Calculated properties

Within DFT-r2SCAN, Ti4B2N (C2/m) is found to have a cell volume per atom of 11.4 Å^3/atom.
HfFe3As4 (P-3m1) was studied in r2SCAN+rVV10, where its cell volume per atom equals 16.2 Å^3/atom.
FeTiSnO6 (P2_1) was studied in r2SCAN+U+rVV10, where its cell volume per atom equals 11.4 Å^3/atom.
Within DFT-r2SCAN, Sc2ZrCoPd8 (P4/mmm) is found to have a cell volume per atom of 15.6 Å^3/atom.
NaN3 (R-3m) was studied in DFT-r2SCAN, where its cell volume per atom equals 14.3 Å^3/atom.
Within r2SCAN+rVV10, Sn2BiF (P-1) is found to have a cell volume per atom of 28.5 Å^3/atom.
Within r2SCAN+rVV10, Pt2In2Te5 (P-3) is found to have a cell volume per atom of 29.8 Å^3/atom.
Within r2SCAN+rVV10, BiMoSbSe5 (P1) is found to have a cell volume per atom of 27.4 Å^3/atom.